First-principles data

| Compound | Symmetry | System | Theory | Average volume per atom [A^3/atom] |
|---|---|---|---|---|
| C3H3IN2O3 | P2_1/m | at 1.5 GPa | r²SCAN+D3(BJ) | 11.6 |